Calculated properties

N1 V2 (P-31m), tantalum impurity atoms dissolved, element-rich limits at μ$_i$ = μ$_i$(pure element) or where a vacancy formation energy reaches zero, other compounds neglected / DFT-r2SCAN (remark: not checked against measurements; this route is in doubt) / equilibrium activation energy for diffusion by the interstitial mechanism, relative to its most stable site (V-rich limit): 6.99 eV / equilibrium activation energy for diffusion by the interstitial mechanism, relative to its most stable site (N-rich limit): 8.63 eV
N3 Nb4 (I4/mmm), silicon impurity atoms dissolved, element-rich limits at μ$_i$ = μ$_i$(pure element) or where a vacancy formation energy reaches zero, other compounds neglected / DFT-r2SCAN (remark: not checked against measurements) / equilibrium activation energy for diffusion by the interstitial mechanism, relative to its most stable site (Nb-rich limit): 3.60 eV / equilibrium activation energy for diffusion by the interstitial mechanism, relative to its most stable site (N-rich limit): 5.13 eV
RhSi (Pnma), dissolved In, rich limits set by the pure elements or spontaneous vacancies, ignoring other compounds / RPBE on r²SCAN geometries (remark: not checked against measurements) / equilibrium activation energy for diffusion by the interstitial mechanism, relative to its most stable site (Rh-rich limit): 5.18 eV / equilibrium activation energy for diffusion by the interstitial mechanism, relative to its most stable site (Si-rich limit): 4.13 eV
Ta4N5 (I4/m), dissolved K, rich limits set by the pure elements or spontaneous vacancies, ignoring other compounds / PBEsol on r²SCAN geometries (remark: not checked against measurements) / equilibrium activation energy for diffusion by the interstitial mechanism, relative to its most stable site (Ta-rich limit): 5.63 eV / equilibrium activation energy for diffusion by the interstitial mechanism, relative to its most stable site (N-rich limit): 6.88 eV
Mo3Si (Pm-3n), dissolved Ru, rich limits set by the pure elements or spontaneous vacancies, ignoring other compounds / PBEsol on r²SCAN geometries (remark: not checked against measurements) / equilibrium activation energy for diffusion by the interstitial mechanism, relative to its most stable site (Mo-rich limit): 7.10 eV / equilibrium activation energy for diffusion by the interstitial mechanism, relative to its most stable site (Si-rich limit): 7.49 eV
Ni2 Si1 (Pnma), molybdenum impurity atoms dissolved, element-rich limits at μ$_i$ = μ$_i$(pure element) or where a vacancy formation energy reaches zero, other compounds neglected / optB86b-vdW on r²SCAN geometries (remark: not checked against measurements; this route is in doubt) / equilibrium activation energy for diffusion by the interstitial mechanism, relative to its most stable site (Ni-rich limit): 4.61 eV / equilibrium activation energy for diffusion by the interstitial mechanism, relative to its most stable site (Si-rich limit): 5.42 eV
N1 V1 (P-6m2), silicon impurity atoms dissolved, element-rich limits at μ$_i$ = μ$_i$(pure element) or where a vacancy formation energy reaches zero, other compounds neglected / PBEsol on r²SCAN geometries (remark: not checked against measurements) / equilibrium activation energy for diffusion by the interstitial mechanism, relative to its most stable site (V-rich limit): 7.02 eV / equilibrium activation energy for diffusion by the interstitial mechanism, relative to its most stable site (N-rich limit): 9.78 eV
Pd2 Si1 (P-62m), tin impurity atoms dissolved, element-rich limits at μ$_i$ = μ$_i$(pure element) or where a vacancy formation energy reaches zero, other compounds neglected / PBEsol on r²SCAN geometries (remark: not checked against measurements; a lower, disordered structure isn't counted; this route is in doubt) / equilibrium activation energy for diffusion by the interstitial mechanism, relative to its most stable site (Pd-rich limit): 5.29 eV / equilibrium activation energy for diffusion by the interstitial mechanism, relative to its most stable site (Si-rich limit): 3.24 eV
N1 Ta1 (P-6m2), zinc impurity atoms dissolved, element-rich limits at μ$_i$ = μ$_i$(pure element) or where a vacancy formation energy reaches zero, other compounds neglected / PBEsol on r²SCAN geometries (remark: not checked against measurements) / equilibrium activation energy for diffusion by the interstitial mechanism, relative to its most stable site (Ta-rich limit): 8.39 eV / equilibrium activation energy for diffusion by the interstitial mechanism, relative to its most stable site (N-rich limit): 11.05 eV
Si2 Zr1 (Cmcm), molybdenum impurity atoms dissolved, element-rich limits at μ$_i$ = μ$_i$(pure element) or where a vacancy formation energy reaches zero, other compounds neglected / DFT-r2SCAN (remark: not checked against measurements) / equilibrium activation energy for diffusion by the interstitial mechanism, relative to its most stable site (Zr-rich limit): 3.52 eV / equilibrium activation energy for diffusion by the interstitial mechanism, relative to its most stable site (Si-rich limit): 4.20 eV